| Formula | Symmetry | System | lab value | Functional | Calculated band gap [eV] |
|---|---|---|---|---|---|
| InSbSe3 | Cmc21 | - | InSbSe3 (α, orthorhombic): band gap 1.1 eV | PBEsol0 | 1.3 |
| Co2AgSb4 | R-3m | - | - | DFT-HSE06 | 0.0 |
| Ba2PbMnO6 | P-3m1 | spins 120° spiral | - | DFT-HSE06 | 3.1 |
| alpha-GeSe | - | uniaxially strained by -0.75% along [010] | unstrained GeSe (orthorhombic, Pnma): band gap 1.16 eV | GW (G0W0 from r2SCAN) | 1.3 |